The reaction P-O + HBr → P-Br + H-O of one molecule with one P-O bond in BPSG oxide with atomic ratios B/Si = 3/14 and P/Si = 2/14 (simulation cell Si28B6P4O75) (at one 1.56 Å bond picked for a low transition state, with the attacked P bonded to 4 O, and the leaving O to 1 B and 1 P at an angle of 110° to the bond) was studied in r²SCAN on r²SCAN+rVV10 geometries (remark: the same calculation in r2SCAN+rVV10 missed its lab check on reaction energies; the glass is a bond-switching model; other bonds change too; includes a lasting rearrangement of the glass), where its reaction energy (from the free gas and the empty glass, negative if favourable) equals 0.85 eV.

A Ga(In)-v(In) pair in bixbyite In2O3 [Ia-3] (on the In site with 6 O neighbours at a mean 2.19 Å and the In site with 6 O neighbours at a mean 2.19 Å, net spin 1 μB at charge -2 and 0 μB at charge -3, in a metastable form at charge -3) was studied in r2SCAN (remark: one charge is never the lowest (negative U); such values missed their lab check), where its relaxation energy (charge -2, from the geometry of charge -3) equals 0.56 eV, its Huang Rhys factor (charge -2, from the geometry of charge -3) equals 16, its effective phonon energy (charge -2, along the -2/-3 configuration coordinate) equals 26 meV, its relaxation energy (charge -3, from the geometry of charge -2) equals 1.08 eV, its Huang Rhys factor (charge -3, from the geometry of charge -2) equals 30 and its effective phonon energy (charge -3, along the -2/-3 configuration coordinate) equals 32 meV.

an O vacancy with added H near the interface of Al2O3 on GaN(0001) (2.7 Å into the amorphous Al2O3 from interface 1, the Ga face, (0001), of GaN against Al2O3) was studied in HISS (remark: one site in one model; the passivant doesn't stay bonded at the defect; includes a wider rearrangement of the stack; its depth differs with its charge; the same calculation in HSE06 missed its lab check), where its transition level above valence band of GaN (+3/+1) equals 2.60 eV.

one He atom on free-standing graphene with a divacancy whose 4 rim atoms each carry one H was studied in transition-state theory on RPBE-D3(0) on r²SCAN+rVV10 geometries (remark: not checked against measurements; rough, by a factor of ten or more; no tunnelling), where its log10 of the rate of crossing the barrier through the sheet in s⁻¹ (per opening, from the gas at 1 bar, 25 °C) equals -24.7 and its log10 of the rate of crossing the barrier through the sheet in s⁻¹ (per opening, from the gas at 1 bar, 400 °C) equals -7.2.

Pt(Al) in wurtzite AlN (charge +2, spin 1/2, about Cs symmetry, nucleus: Al with 4 N at 1.86 to 1.90 Å, 3.23 Å from the atom with the most spin, mean of 2 alike) was studied in PBEsol on HSE06 geometries, where its quadrupole coupling eQVzz/h of ²⁷Al equals 5.47 MHz and its net spin on the atom (in its Voronoi cell) equals 0.013 electrons.

A neutral S atom on N's site in clean GaN(11-20) (1.14 nm² cell) was studied in r²SCAN+rVV10 (remark: this method missed its lab check; may include the trapping of the dopant's carrier), where its segregation energy from the fifth atomic layer to the top atomic layer (negative if favourable) equals -2.62 eV, its segregation energy from the fifth atomic layer to the second atomic layer (negative if favourable) equals -1.13 eV, its segregation energy from the fifth atomic layer to the third atomic layer (negative if favourable) equals -0.53 eV and its segregation energy from the fifth atomic layer to the fourth atomic layer (negative if favourable) equals -0.26 eV.

A N(O)-Ta(Hf) pair in monoclinic HfO2 (charge +1, spin 1/2, on the O site with 3 Hf at a mean 2.08 Å, about C1 symmetry, nucleus: O with 3 Hf at 2.03 to 2.16 Å, 2.8 Å from the atom with the most spin) was studied in HSE06 (remark: this charge is never the stable one), where its net p spin on the atom (in its PAW sphere) equals 0.024 electrons.

Within G0W0@ωB97X-D3(BJ)//ωB97X-D3(BJ), gaseous AlMe(acac) (name: (acetylacetonato)(methyl)aluminium) (remark: not checked against measurements) is found to have a binding energy of occupied level 19 (counted from the highest, with levels of like energy grouped) of 20.0 eV, a binding energy of occupied level 20 (counted from the highest, with levels of like energy grouped) of 21.2 eV, a binding energy of occupied level 21 (counted from the highest, with levels of like energy grouped) of 23.2 eV, a binding energy of occupied level 22 (counted from the highest, with levels of like energy grouped) of 24.5 eV, a binding energy of occupied level 23 (counted from the highest, with levels of like energy grouped) of 25.3 eV and a binding energy of occupied level 24 (counted from the highest, with levels of like energy grouped) of 32.3 eV.

Within r²SCAN on HSE06 geometries, Os(Zr) in monoclinic ZrO2 [P2_1/c] (charge +2, spin 1, about C1 symmetry, nucleus: Zr with 7 O at 2.04 to 2.27 Å, 3.46 Å from the atom with the most spin) (remark: not checked against measurements) is found to have a quadrupole coupling eQVzz/h of ⁹¹Zr of -27.8 MHz.

Within transition-state theory on RPBE, an individual Re atom on the (111) surface of Ni (remark: the same calculation in r2SCAN+rVV10 missed its lab check on barriers; functionals disagree on its spin) is found to have a rate per path of hopping in the easiest direction (25 °C) of 9e+10 s⁻¹.

An In atom (bonded to 5 O; 3.56 Å from the defect) at an O vacancy holding one H (charge -1; as H on metal; the missing O was bonded to 1 Ga and 3 Zn; nearest metals Zn at 1.7 Å, Ga at 2.1 Å, Zn at 2.5 Å, Zn at 2.8 Å and In at 2.8 Å) in amorphous In-Ga-Zn-O (In:Ga:Zn = 2:1:2) was studied in r2SCAN (remark: not checked against measurements; a learned potential made the glass; it may ionize in a larger cell; metals trap two of the electrons, and in HSE06 such forms are almost never as stable as charge +1; without the cell's charged background, about 0.2 eV higher per unit of positive charge; with the core hole its sign may differ), where its initial-state In 1s binding-energy shift (relative to its element's mean in the defect-free film) equals 0.32 eV and its initial-state In 1s binding-energy shift (relative to the same atom without the defect) equals 0.08 eV.

Within HSE06 (partly with r²SCAN force constants) + T-matrix, Ca(C) in C [Fd-3m] (charge -1, 1 unpaired electron) (remark: not checked against measurements; leaves out scattering by the defect's spin or reorientation; from a small supercell, whose images affect the defect strongly) is found to have a lowest resonant phonon-scattering frequency (sharp or broad, from the scattering phase shifts) of 3.8 THz.